Calculated properties

Si3W5 (I4/mcm), W5Si3-type phase, under pure shear stress on (110) along [1-11] | r²SCAN (remark: not checked against measurements) | engineering shear strain at the peak stress 22.8 %
AlNTi2 (P63/mmc), MAX phase, [2-1-10] shear in the (0001) plane with the other five stress components relaxed | GGA-PBEsol (remark: not checked against measurements) | engineering shear strain at the peak stress 15.1 %
Hf (P63/mmc), in shear on (10-10) along [-12-10], other stresses relaxed | RPBE (remark: not checked against measurements) | engineering shear strain at the peak stress 10.5 %
GeTe (R3m), polar rhombohedral, shear system (0001)[-12-10], other five stress components relaxed | RPBE (remark: not checked against measurements; the functionals may not fail in the same way; the crystal gives way abruptly) | engineering shear strain at the peak stress 7.0 %
In2O3 (Ia-3), C-type structure, [100] shear on the (011) plane, all other stress components zero | RPBE (remark: not checked against measurements; earlier instabilities weren't tested) | engineering shear strain at the peak stress 21 %
NV (Fm-3m), fully relaxed (111)[11-2] shear deformation | RPBE (remark: not checked against measurements; in r2SCAN the structure is unstable, or nearly so, even before it's strained; another distortion may set in much earlier; earlier instabilities weren't tested) | engineering shear strain at the peak stress 49 %
MoSi2 (P6222), C40 phase, pure shear stress on the (11-21) plane in the [1-100] direction | RPBE (remark: not checked against measurements; treated as a metal, though r2SCAN gives it a small gap) | engineering shear strain at the peak stress 19.6 %
Al2Pt (Fm-3m), fluorite, sheared on the (110) plane in the [1-10] direction, all other stresses relaxed to zero | GGA-PBEsol (remark: not checked against measurements; in r2SCAN an instability sets in before the peak; the crystal gives way abruptly) | engineering shear strain at the peak stress 42.9 %
Co (Fm-3m), fully relaxed (111)[11-2] shear deformation | RPBE (remark: not checked against measurements; in PBEsol an instability sets in before the peak) | engineering shear strain at the peak stress 14 %
CoSi (P213), B20 structure, in shear on (001) along [100], other stresses relaxed | RPBE (remark: not checked against measurements) | engineering shear strain at the peak stress 18.5 %
HfSi2 (Cmcm), C49 structure, axes c < a < b, in shear on (010) along [100], other stresses relaxed | GGA-PBEsol (remark: not checked against measurements) | engineering shear strain at the peak stress 19.4 %
ScN (Fm-3m), in shear on (110) along [1-10], other stresses relaxed | r²SCAN (remark: not checked against measurements; in r2SCAN an instability sets in before the peak) | engineering shear strain at the peak stress 28 %
SiC (P63mc), wurtzite structure, in shear on (10-10) along [-12-10], other stresses relaxed | GGA-PBEsol (remark: not checked against measurements) | engineering shear strain at the peak stress 26.2 %